Calculated properties

TiRu2P2 (I4/mmm)
functional: PBEsol
elastic constant C33: 394.2 GPa
elastic constant C44: 30.68 GPa
Drude plasma energy ħω_p averaged over directions: 4.370 eV
Drude ħω_p (ab-plane component): 3.887 eV
c-axis unscreened plasma energy: 5.202 eV
direction-averaged ρλ: 12.19 10⁻¹⁶ Ω m²

CsKSbF6 (P3m1)
functional: PBEsol
elastic constant C33: 22.07 GPa
elastic constant C44: 8.98 GPa
isotropic Poisson ratio (VRH): 0.344
isotropic aggregate VP: 2.696 km/s
vt (polycrystal): 1.313 km/s
Debye temperature derived from elastic moduli: 167.7 K

CsNa2ScCl6 (R3)
functional: PBEsol
elastic constant C33: 28.19 GPa
elastic constant C44: 5.91 GPa
isotropic Poisson ratio (VRH): 0.323
isotropic aggregate VP: 3.064 km/s
vt (polycrystal): 1.565 km/s
Debye temperature derived from elastic moduli: 172.4 K

Rh2CuInB (P4/mmm)
functional: PBEsol
elastic constant C33: 326.2 GPa
elastic constant C44: 31.79 GPa
Drude plasma energy ħω_p averaged over directions: 4.516 eV
Drude ħω_p (ab-plane component): 3.833 eV
c-axis unscreened plasma energy: 5.638 eV
direction-averaged ρλ: 15.85 10⁻¹⁶ Ω m²